Within PBEsol, Mg migration by the interstitial mechanism in diamond-cubic Ge (Fd-3m) (path: the lowest for long-range travel, charge +2) (remark: the same calculation in r2SCAN missed its lab check) is found to have a lowest principal value of the saddle's elastic dipole less the ground state's orientation average (positive if it expands the crystal) of -1.0 eV, a middle principal value of the saddle's elastic dipole less the ground state's orientation average (positive if it expands the crystal) of 3.8 eV and a highest principal value of the saddle's elastic dipole less the ground state's orientation average (positive if it expands the crystal) of 3.8 eV.

Within HSE06, Br migration by the interstitial mechanism in C (Fd-3m) (path: the lowest for long-range travel, charge +1) (remark: the same calculation in r2SCAN missed its lab check) is found to have a lowest principal value of the saddle's elastic dipole less the ground state's orientation average (positive if it expands the crystal) of -32.2 eV, a middle principal value of the saddle's elastic dipole less the ground state's orientation average (positive if it expands the crystal) of -18.7 eV and a highest principal value of the saddle's elastic dipole less the ground state's orientation average (positive if it expands the crystal) of 52.9 eV.

V$_{\mathrm{Ru}}$-mediated Co$_{\mathrm{Ru}}$ diffusion in Ru (path: the lowest for long-range travel) was studied in RPBE (remark: a rival form or path lies close; the same calculation in PBEsol missed its lab check), where its lowest principal value of the saddle's elastic dipole less the ground state's orientation average (positive if it expands the crystal) equals -0.5 eV, its middle principal value of the saddle's elastic dipole less the ground state's orientation average (positive if it expands the crystal) equals 1.0 eV and its highest principal value of the saddle's elastic dipole less the ground state's orientation average (positive if it expands the crystal) equals 10.3 eV.

Within HSE06, iron hopping between interstitial positions in low quartz (SiO$_{2}$) (path: the lowest for long-range travel along one line, charge +1) (remark: the supercell may bias an open shell's anisotropy; not checked against measurements) is found to have a lowest principal value of the saddle's elastic dipole less the ground state's orientation average (positive if it expands the crystal) of -3.3 eV, a middle principal value of the saddle's elastic dipole less the ground state's orientation average (positive if it expands the crystal) of -1.2 eV and a highest principal value of the saddle's elastic dipole less the ground state's orientation average (positive if it expands the crystal) of 1.3 eV.